Simulation summary

potassium tetrabromoplatinate(II) (space group P4/mmm) by HSE06 → calculated band gap 2.8 eV
HgIF (space group Pmmn) by r2SCAN+D4 (remark: without LO-TO splitting) → highest zone-center phonon 284 cm⁻¹
SnSiF6 (space group P1) by r2SCAN, of the electrons alone, at long wavelengths → refractive index 1.567, birefringence 0.046
ytterbium copper silicide (YbCuSi) (space group P6_3/mmc) by r2SCAN (remark: the magnetic order is undecided) → magnetic moment 0.0 μB per atom
KTl(SeH)2 (space group I4/m) by G0W0 with spin-orbit coupling → calculated band gap 3.0 eV
lead tantalum sulfide (PbTaS2) (space group P6_3/mmc) by r2SCAN, for the best-conducting or the mean polarisation → energy of the lowest plasmon for the best-conducting or the mean polarisation 19.01 eV
L12 LaPd3 (space group Pm-3m) by r2SCAN → density 10.26 g/cm³, energy above competing phases -59 meV/atom, cohesive energy 4.88 eV/atom, states at Fermi level 0.23 per eV per atom
neodymium ruthenium beryllium carbide (NdRu2BeC) (space group Cmcm) by PBEsol → mean linear thermal expansion at 300 K in the full quasi-harmonic approximation by PBEsol 7.5 10⁻⁶/K, share of the other modes' expansion at 300 K that stiffening modes cancel, by PBEsol 0.0 %